DFT results

1. CsCuTiSeS2 (Cmc21): r2SCAN+rVV10 cohesive energy of the solid 4.37 eV atom⁻¹